With r2SCAN, we obtain for Fe₂P₂O₇ (010) (P2₁/c) (t_film = 9.8 Å) a surface formation energy of 0.64 J m⁻². Calculations on neutral Snᵢ in SrZnGa₂Sn (Imm2) (calculated in a cell of 25 atoms) with OFR2 yield an average DOS within approximately ±0.4 eV of the Fermi level of 0.312 states/eV per atom. With PBEsol, we obtain for N_{S} (site 2 of 2) in La₈As₃PS₄ (R3̄m) (1 in every 8 substituted) an average DOS within approximately ±0.4 eV of the Fermi level of 0.357 states/eV per atom. With PBEsol, we obtain for LaNiAl4Ge2 (R-3m) a wavenumber of the lowest-lying optical phonon at the Brillouin zone centre (negative if imaginary) of 81.15 1/cm.